compound	case	method	remark	result
Pca2_1 HfO2 (001) slab in vacuum (6 cation layers)	polar axis c, with 2 × (OH⁻ added on the positive face and H⁺ added on the negative face) per 26 Å² cell, faces named by its polarization as cut	LDA on r2SCAN+rVV10 geometries	not checked against measurements; the film left that phase as it relaxed, and what it became depends on the search; rough, as the bare film leaves this phase	formation energy per pair of surface charges from the clean film and H2O (negative when energetically favoured) -2.544 eV
substrate-free Hf0.5Zr0.5O2 film 6 cation layers thick, cut parallel to the (001) plane of the tetragonal P42/nmc crystal	indexed using lattice parameters 3.6, 3.6 and 5.2 Å, alternating planes of hafnium and zirconium, uptake of 3 H2O per 26 Å² cell on each face	one-shot HSE06 on r2SCAN+rVV10 orbitals and geometries	the same calculation in r2SCAN+rVV10 missed its lab check; the film left that phase as it relaxed, and what it became depends on the search	integral adsorption energy per H2O, starting from the uncovered film (negative for exothermic uptake) -0.932 eV
Pca2_1 ZrO2 (101) slab in vacuum (8 cation layers)	polar axis along c, 4 H2O adsorbed on each surface per 37 Å² cell	r2SCAN on r2SCAN+rVV10 geometries	the same calculation in r2SCAN+rVV10 missed its lab check; includes the effect of the field from its faces' net charge; it may have no barrier to the lower form; only metastable	integral adsorption energy per H2O, starting from the uncovered film (negative for exothermic uptake) -1.298 eV
a free-standing (0001) film of 4 cation layers cut from wurtzite (P63mc) AlN	2×2 cell, with 3 × (OH⁻ added on the positive face and H⁺ added on the negative face) per 33 Å² cell	PBEsol on r2SCAN+rVV10 geometries	not checked against measurements; rough, as the bare film leaves this phase	formation energy per pair of surface charges from the clean film and H2O (negative when energetically favoured) -3.313 eV